Calculated properties

Sr<sub>2</sub>P<sub>2</sub>S<sub>6</sub> (space group P2<sub>1</sub>/c), Cl at the S position
functional: the study of a defect in HSE06 (with r2SCAN+rVV10's lattice and size correction)
impurity donor depth below the bottom of the conduction band with the HSE06 hybrid functional: 2.20 eV
E<sub>A</sub> − E<sub>VBM</sub> of the defect (HSE06): 2.11 eV
HSE06 ionization energy of the deepest defect level, measured from the nearer band edge: 2.11 eV